## MgCr₂SnSe₆ (R3)
r²SCAN results
r.m.s. amplitude of thermal vibration of Se along the c-axis at T = 298 K: 0.093 Å
Se RMS displacement ⊥ c at 298 K: 0.085 Å